DFT results

Q: What does WC give for monoclinic GeO6Ti2 (No. 5) (remark: doubtful: it includes the strain energy of another functional's geometry)?
A: The mixing energy relative to GeO2 and TiO2 in the P3121 structure is 3.509 meV atom⁻¹.